Calculated properties

the gas-phase dissociative ionization e⁻ + GeEtCl → GeEt + Cl⁺ + 2 e⁻ by ωB97M-V//ωB97X-D3(BJ) (remark: not checked against measurements) => thermochemical onset at 0 K 17.16 eV
the gas-phase dissociative electron attachment e⁻ + TeOBr2 → TeOBr⁻ + Br by PBE0-D3(BJ)//ωB97X-D3(BJ) (remark: not checked against measurements; a ground state's spin is unsure) => thermochemical onset at 0 K -0.07 eV